- α-cristobalite SiO2(101) with 4.9 single silanols per nm², C atom (in C6H15HfO3; bonded to 2 H, O and C; one of 3 alike) of the adsorbed product of the step O-H* + Hf(OEt)4 → O-Hf(OEt)3* + EtOH, coverage 0.61 per nm²: PBEsol ΔSCF on r2SCAN+rVV10 geometries (remark: not checked against measurements; the product may have lower forms) core-level C 1s binding-energy shift (relative to C bonded to 2 H, O and C in gaseous Hf(OEt)4) -0.13 eV
- baddeleyite-type HfO$_{2}$, sulfur–hydrogen defect pair (S$_\text{O}$–H$_\text{i}$), O site type: 3 × Hf at mean 2.08 Å, spin polarization 1 μB at q = +2 and 0 μB at q = +1: HISS (remark: it has rearranged away from the named sites; one charge is never the lowest (negative U); such values missed their lab check) emission width at 0 K (electron capture at charge +2) 0.65 eV
- zinc-blende GaAs (F$\bar{4}$3m), gallium–silicon defect pair (Ga$_\text{As}$–Si$_\text{As}$), charge -1, Cs symmetry, local vibrational mode: the 3rd highest of 3: HSE06 at r2SCAN's lattice (remark: the structure may be metastable in r2SCAN) harmonic wavenumber (64-site cell, one k-point) 321 cm-1
- In-Zn-O in the amorphous phase (In:Zn at. ratio 1:2), Zn atom (bonded to 4 O; 3.28 Å from the defect) at interstitial H (charge -1; as a hydroxyl; nearest metals Zn at 2.2 Å, Zn at 2.4 Å, Zn at 2.5 Å, In at 2.7 Å and In at 2.7 Å): r²SCAN (remark: such values missed their lab check; a learned potential made the glass; metals trap two of the electrons, and in HSE06 such forms are almost never as stable as charge +1; includes a lasting rearrangement of the glass) quadrupole coupling C_Q of ⁶⁷Zn -13.9 MHz, field-gradient asymmetry η 0.75
- crystalline germanium (Fd-3m) doped to 1.4×10²¹ cm⁻³ with substitutional magnesium (3.12 atomic percent), periodic dopants in charge state q = 0, undoped lattice parameters from r2SCAN, w/o SOC, CB edge taken as E$_{c}$(L): HSE06 on r2SCAN geometries (remark: not checked against measurements) shift of the valence band edge on doping (aligned at the host's cores) 0.368 eV, spectral weight kept by the valence band edge 82 %, share of the valence band edge on Mg 2.0 %, shift of the conduction band edge on doping (aligned at the host's cores) 0.127 eV, spectral weight kept by the conduction band edge 84 %, share of the conduction band edge on Mg 0.3 %
- 4H-SiC (P63mc), C on Si's site next to a vacancy of Si, on the hexagonal site of Si and the quasi-cubic site of Si, net spin 2 μB at charge 0 and 3 μB at charge -1, in a metastable form at charge 0: HISS (remark: may be a broken-symmetry spin state; the spin is unsure; this method missed its lab check) transition level above valence band (0/-1) 1.79 eV, transition level below conduction band (0/-1) 1.89 eV
- intermediate of the gas-phase ligand exchange Ni(acac)2 + SiCl4 → Ni(acac)Cl + SiCl3OC(CH3)(CHC(CH3)(O)), triplet, with both the old and the new bonds; acac: acetylacetonate: ωB97M-V//ωB97X-D3(BJ) (remark: not checked against measurements; a ground state's spin is unsure) enthalpy at 298 K relative to the separated reactants -35.9 kJ/mol
- NF3 adsorbed on a free monolayer of WSe2, coverage 0.66 per nm², intact: r2SCAN+rVV10 deformation energy of the surface 0.00 eV, deformation energy of the adsorbate 0.00 eV, interaction energy of the deformed adsorbate and surface -0.18 eV, nonlocal dispersion term of the adsorption energy -0.14 eV, zero-point energy change on adsorption 0.01 eV, highest harmonic wavenumber of the adsorbate 1034 cm-1